compound; system; functional; remark; result
aqueous oxidation of the Si-Si bond of SiH(OSiH3)2-SiH3 (a cluster model of silicon's native oxide) by H2SO5; explicit solvation +3 H2O, 1 M etchant, components pre-bound, alternative to the lowest path located, stepwise oxidation; ωB97M-V/C-PCM//B3LYP-D4; this method missed its lab check; activation free energy at 25 °C (largest rise from the reactants or any earlier minimum) 103.4 kJ mol⁻¹
aqueous-phase Si–C scission by HF in the Si(OH)3-CH2SiH3 cluster model of SiC or SiCO; dissociative reaction path, 1 M etchant, 6 added explicit waters; ωB97M-V/C-PCM//B3LYP-D4; this method missed its lab check; "activation free energy at 25 °C (largest rise from the reactants or any earlier minimum) 166.4 kJ mol⁻¹; log10 of the per-bond transition state theory rate in s⁻¹ at 25 °C in 1 M etchant -16.4"
aqueous reaction of [In(OH)3-NH2]⁻, a cluster representing InN in basic solution, with HF2⁻ to cleave the In-N bond; 3 additional explicit water molecules, 1 M etchant, alternative to the lowest pathway found, incoming group binds to the metal first; r2SCAN-D4/SMD//B3LYP-D4; "this method missed its lab check; continuum solvation is poor at so high a charge; the metal has fewer neighbors than in many solids, so may react far more easily than its film; the metal may hold too few waters; ωB97M-V's barriers on metals are below measured ones"; activation free energy at 25 °C (largest rise from the reactants or any earlier minimum) 41.1 kJ mol⁻¹
cleavage of the W–O bond by H3PO4 in water for the WO2(OH)-OWO2OH cluster model of WO3; 1 further explicit water, etchant at 1 mol/L, an alternative to the lowest path found, a path on which the metal first binds the new group; PBE0-D3(BJ)/SMD//B3LYP-D4; "this method missed its lab check; the metal has fewer neighbors than in many solids, so may react far more easily than its film; the metal may hold too few waters; ωB97M-V's barriers on metals are below measured ones; forms with a further bridge, which can be much lower, were left out"; activation free energy at 25 °C (largest rise from the reactants or any earlier minimum) 42.4 kJ mol⁻¹
oxidation of the Si–C bond in Si(OSiH3)(OH)2-CH3 (a cluster model of a low-k organosilicate dielectric) by aqueous H2O2; 3 more waters included explicitly, 1 mol dm⁻³ etchant, oxidation proceeds stepwise; ωB97M-V/C-PCM//B3LYP-D4; "this method missed its lab check; probably too high, as this functional overestimates saddles with a long O-O bond"; "activation free energy at 25 °C (largest rise from the reactants or any earlier minimum) 172.1 kJ mol⁻¹; log10 of the per-bond transition state theory rate in s⁻¹ at 25 °C in 1 M etchant -17.4"
Ga–P oxidation by Br2(aq) in GaP modeled as the Ga(OH)2(H2O)-PH2 cluster; 3 more waters included explicitly, 1 mol dm⁻³ etchant, oxidation proceeds stepwise; r2SCAN-D4/SMD//B3LYP-D4; "this method missed its lab check; rough, as its top isn't a saddle; the metal has fewer neighbors than in many solids, so may react far more easily than its film; the metal may hold too few waters; ωB97M-V's barriers on metals are below measured ones"; "activation free energy at 25 °C (largest rise from the reactants or any earlier minimum) 7.9 kJ mol⁻¹; log10 of the per-bond transition state theory rate in s⁻¹ at 25 °C in 1 M etchant 11.4"
Ti–O bond cleavage in Ti(OH)3-OTi(OH)3 (a cluster model of TiO2) by OH⁻ in aqueous solution; hydrolysis reaction, 2 additional explicit waters, etchant concentration 1 mol/L; r2SCAN-D4/SMD//B3LYP-D4; "this method missed its lab check; the metal has fewer neighbors than in many solids, so may react far more easily than its film; the metal may hold too few waters; ωB97M-V's barriers on metals are below measured ones; forms with a further bridge, which can be much lower, were left out"; "activation free energy at 25 °C (largest rise from the reactants or any earlier minimum) 44.1 kJ mol⁻¹; log10 of the per-bond transition state theory rate in s⁻¹ at 25 °C in 1 M etchant 5.1"
GeH(GeH3)2-H + Cl2 reaction (Ge–H oxidation, aqueous, Ge cluster model); single-step oxidation in 1 M etchant, 3 extra water molecules treated explicitly; ωB97M-V/SMD//B3LYP-D4; "this method missed its lab check; rough, as its top isn't a saddle; ωB97M-V's barriers for Ge and SiGe are far above those from measured etch rates"; "activation free energy at 25 °C (largest rise from the reactants or any earlier minimum) 23.7 kJ mol⁻¹; log10 of the per-bond transition state theory rate in s⁻¹ at 25 °C in 1 M etchant 8.6; log10 of the bimolecular Eyring rate constant per bond (L mol⁻¹ s⁻¹, 25 °C, dilute limit) 8.6"
Ta–O bond cleavage in TaO(OH)2-OTaO(OH)2 (a cluster model of Ta2O5) by HF2⁻ in aqueous solution; no further explicit solvent waters, etchant at 1 M, metal binds the new group first; ωB97M-V/SMD//B3LYP-D4; "this method missed its lab check; rough, as its top isn't a saddle; the metal has fewer neighbors than in many solids, so may react far more easily than its film; the metal may hold too few waters; with so few waters the barrier may be far off; ωB97M-V's barriers on metals are below measured ones; forms with a further bridge, which can be much lower, were left out"; "activation free energy at 25 °C (largest rise from the reactants or any earlier minimum) 51.8 kJ mol⁻¹; log10 of the per-bond transition state theory rate in s⁻¹ at 25 °C in 1 M etchant 3.7"
Ge-Ge bond oxidation of GeH(GeH3)(OH)-GeH3 (germanium cluster model) by H2O2 with HCl in aqueous solution; microsolvated by 3 additional waters, 1 M etchant with its components preassociated, oxidation via a stepwise route; PBE0-D3(BJ)/SMD//B3LYP-D4; "this method missed its lab check; ωB97M-V's barriers for Ge and SiGe are far above those from measured etch rates"; "activation free energy at 25 °C (largest rise from the reactants or any earlier minimum) 114.0 kJ mol⁻¹; log10 k (Eyring, per bond, k in s⁻¹, 25 °C, 1 M preassociated etchant) -7.2"
Ge-Ge bond cleavage by F⁻ in the germanium cluster model Ge(GeH3)(OH)F-GeH3 in water; associative pathway, 3 additional explicit waters, etchant concentration 1 mol/L; ωB97M-V/C-PCM//B3LYP-D4; "this method missed its lab check; ωB97M-V's barriers for Ge and SiGe are far above those from measured etch rates"; "activation free energy at 25 °C (largest rise from the reactants or any earlier minimum) 116.5 kJ mol⁻¹; log10 of the per-bond transition state theory rate in s⁻¹ at 25 °C in 1 M etchant -7.6"
Si-N bond scission by aqueous H3PO4 in Si(NH2)2(OH)-NHSiH3 (a model cluster for Si3N4); associative pathway, 6 additional explicit waters, etchant concentration 1 mol/L; r2SCAN-D4/SMD//B3LYP-D4; "this method missed its lab check; probably overstates the barrier, as another protonated group would leave first; another path, with a much lower barrier, may be taken instead; ωB97M-V's Si-N barriers are far below those from measured etch rates"; "activation free energy at 25 °C (largest rise from the reactants or any earlier minimum) 45.9 kJ mol⁻¹; log10 of the per-bond transition state theory rate in s⁻¹ at 25 °C in 1 M etchant 4.8"